Computed values

Ba₂Se₃ [Cmc2₁, no. 36], (010) face, 8.8 Å film; HSE12; calculated band gap: 2.65 eV
ZrNbV₄ [F4̄3m, no. 216], Mn(V), 1 in 16; GGA-PBEsol; substitution energy: -0.97 eV
HfSbSe₄ [C2/m, no. 12], 2D slab, 4 layers; r²SCAN-L (remark: doubtful); work function: 5.64 eV
SrCa3Au4 [P4/mmm], neutral Ca vacancy (site 1 of 3), 32-atom cell, from the pure elements; HSE (remark: doubtful: it includes the strain energy of another functional's geometry); defect formation energy: 1.76 eV
Co3Al4 [R3m]; SevenNet-l3i5 (machine-learned potential); lowest optical phonon at the zone centre (negative if imaginary): 58.63 cm⁻¹
rock salt niobium(IV) carbide [Fm3̄m, no. 225], Al(Nb), 1 in 27; PET-OMAD-S (machine-learned potential); substitution energy: 1.77 eV
Ag₃Cu, thin (0001)-oriented layer, about 9 Å thick, with Au for the outermost Ag; GGA-PBEsol; density of states within about 0.2 eV of the Fermi level: 0.234 states/eV per atom
MgLaAu₄Zn₂ [R3̄m, no. 166], V(La)[0], 32-atom cell; WC; density of states within about 0.4 eV of the Fermi level: 0.405 states/eV per atom
La₄YSe₅ [I4/mmm, no. 139]; r²SCAN; energy of formation: -2.20 eV per atom
Ti₂AgAuZn₄ [P4/mmm, no. 123]; r²SCAN; calculated band gap: 0.00 eV
Ag₇Sn₃ [C2/m, no. 12]; PET-OMat-S (machine-learned potential); bulk modulus: 71 GPa
Cu₂HfSe₃ [P2₁/m, no. 11], Cu(Hf)[0], 24-atom cell, from the pure elements; MACE-MPA-0+D3(BJ) (machine-learned potential); defect formation energy: 3.66 eV
Ti4InBiN2 [P-6m2], O substituting for N, 1 in 8; r²SCAN; substitution energy: -1.06 eV
GaAl₇Sb₄As₄ [Pmm2, no. 25]; GGA-PBEsol; energy of formation: -0.23 eV per atom
Y8GeP3Te4 [R-3m], neutral Te interstitial, 32-atom cell, from the pure elements; PET-OMat-S (machine-learned potential); defect formation energy: 2.82 eV
SrNiO3 [R-3m]; HSE; calculated band gap: 0.00 eV
ZrSn3S7Se [P1], neutral Se interstitial, 24-atom cell; r²SCAN0; calculated widest gap near the Fermi level: 1.317 eV; calculated gap between filled and empty levels: 1.317 eV
orthorhombic YFO, (001) face, 7.7 Å film; GGA-PBEsol; net moment: 0.73 μB per atom
Ta₂Nb₃VN₆ [P6̄m2, no. 187], W(Nb) (site 2 of 2), 1 in 12; r²SCAN; density of states within about 0.4 eV of the Fermi level: 0.224 states/eV per atom
Ga₅PAs₃Sb [R3m, no. 160], (112̄0) face, 8.1 Å film; HSE; ionization potential: 5.31 eV
SrAuCuSi₂ [I4̄m2, no. 119], (100) face, 6.4 Å film; WC; work function: 3.55 eV
FeAuSb4 [P21/c], (010) surface, 12.8 Å film; HSE; calculated band gap: 0.00 eV
Ca₂Ag₆Zn [P3̄m1, no. 164], (0001) face, 12.1 Å film; r²SCAN (remark: doubtful); density of states within about 0.2 eV of the Fermi level: 0.296 states/eV per atom
UCoAs2 [P4/nmm]; r²SCAN; calculated band gap: 0.00 eV